Computed values

We ran vdW-DF-cx on HfTiZrNi4Si4 [Imm2] (remark: doubtful: it includes the strain energy of another functional's geometry) and found that its alloy formation enthalpy from the Immm parent compounds Hf2ZrNi4Si4 and Ti2ZrNi4Si4 is 4.843 meV per atom.